When an isolated sheet of W₃S₅Se (space group Cm) (1 monolayer) is calculated with HSE06@PBE (remark: doubtful), the EA is 3.29 eV.
When Pb₄SSe₃ (110) (space group P4/mmm) (9.1 Å slab) is calculated with PBE, the EA is 3.57 eV.
When alpha-Ga₂O₃ (0001) (space group R3̄c) (9.1 Å slab) is calculated with revPBE, the EA is 3.99 eV. Experimentally, Ga2O3 (C2/m) has an electron affinity of 4 eV (approximate).
When an isolated sheet of tetragonal SnO (3-layer) is calculated with LDA, the EA is 4.27 eV. In experiments on SnO (P4/nmm), the electron affinity is 3.8 eV (printed film about 4 nm thick, UPS).
When tetragonal BaO₂ (001) (space group I4/mmm) (10.3 Å slab) is calculated with r2SCAN+rVV10, the EA is 1.87 eV.
When Zn₅Se₃Te₂ (100) (space group Imm2) (4.1 Å slab) is calculated with HSE06@PBE, the EA is 2.90 eV.
We ran HSE06@PBE on the (100) surface of ZrO2 (space group P42/nmc) (3.6 Å film) and found that its EA is 1.99 eV. In the lab, ZrO2 (phase not stated) shows an electron affinity of 2.4 eV.
We ran r2SCAN on MgGeO₃ (100) (space group C2/m) (11.6 Å slab) and found that its EA is 4.89 eV.
When wurtzite SiGe (101̄0) (space group P6₃mc) (H-terminated 16.9 Å slab) is calculated with PBE, the EA is 3.66 eV.
We ran PBE+D3(BJ) on an isolated sheet of indium gallium selenide (InGa₃Se₄) (space group P2₁/m) (2-layer) and found that its EA is 4.27 eV.
When In₂NAs (112̄0) (space group R3m) (7.7 Å slab) is calculated with PBEsol, the EA is 4.50 eV.
When an isolated sheet of MoSTe (space group R3m) (1 monolayer) is calculated with PBE+D3(BJ) (remark: doubtful), the EA is 4.74 eV.